Compound, Space group, Functional, Remark, Photon energy at which the direct absorption coefficient reaches 1 μm⁻¹ [eV], Computed onset–gap separation (E_onset − E_gap) [eV], Photon energy at which the direct absorption coefficient reaches 10 μm⁻¹ [eV], 589 nm absorption coefficient due to k-conserving transitions [per μm], Maximum theoretical PV efficiency for a 0.5-micrometer-thick absorber (direct absorption only) [%]
FeBrCl, Cmc21, r2SCAN+U+rVV10 shifted to the HSE06 gap, -, 3.19, 0.15, 4.25, 0.00, 2.4
CsTlSn2F6, Amm2, r2SCAN+rVV10 shifted to the HSE06 gap, -, 4.18, 0.56, 4.45, 0.00, 0.0
C16H15N2O3P, "P-1, No. 2", r2SCAN+rVV10 shifted to the HSE06 gap, -, 3.74, 0.07, 4.43, 0.00, 0.4
terbium indate (TbInO3), "P6_3cm, No. 185", r2SCAN shifted to the HSE06 gap, 4f levels left out, 3.84, 0.31, 4.49, 0.00, 0.2
CeNa2K2O4, "C2/m, No. 12", r2SCAN shifted to the HSE06 gap, -, 3.89, 0.17, 4.12, 0.00, 0.2
C12H28N6NiO6, "P-1, No. 2", r2SCAN+rVV10 shifted to the HSE06 gap, -, 4.67, 1.08, 5.06, 0.00, 0.1
RbHgGaF6, P312, r2SCAN shifted to the HSE06 gap, -, 6.22, 1.04, 6.67, 0.00, 0.0
C15H15FN2OS, "Cc, No. 9", r2SCAN+rVV10 shifted to the HSE06 gap, -, 3.34, 0.04, 3.46, 0.00, 2.0
ordered RbI0.2Br0.8, "Immm, No. 71", r2SCAN+rVV10 shifted to the HSE06 gap, -, 5.16, 0.15, 6.08, 0.00, 0.0
V2O2H2BrCl, "P3m1, No. 156", r2SCAN+U+rVV10 shifted to the HSE06 gap, -, 4.07, 0.31, 5.44, 0.00, 0.0
ZnPbTl2F6, "R-3, No. 148", r2SCAN shifted to the HSE06 gap, -, 4.89, 0.12, 5.56, 0.00, 0.0
MoMgRbF6, "Imma, No. 74", r2SCAN+U shifted to the HSE06 gap, -, 4.97, 1.18, 7.92, 0.00, 0.0
W2Ta2O11, "C2, No. 5", r2SCAN shifted to the HSE06 gap, -, 4.45, 0.90, 4.94, 0.00, 0.0
SrB2Cl8, "C2/c, No. 15", r2SCAN+rVV10 shifted to the HSE06 gap, -, 7.07, 0.07, 7.59, 0.00, 0.0
ordered Na0.5Li0.5YF4, "Cmcm, No. 63", r2SCAN shifted to the HSE06 gap, -, 9.67, 0.07, 10.44, 0.00, 0.0
C6HF3N4, "P2_12_12_1, No. 19", r2SCAN+rVV10 shifted to the HSE06 gap, -, 4.45, 0.03, 4.49, 0.00, 0.0